Simulation summary

r²SCAN predicts that LiH (Fm-3m) has a density of 0.82 g/cm³ and an energy above competing phases of -133 meV/atom. In the lab, it shows a density of 0.78 g/cm³ (relative density).

r²SCAN predicts that LiZr2N3 (C2/m) has a volume of 11.7 Å³ per atom.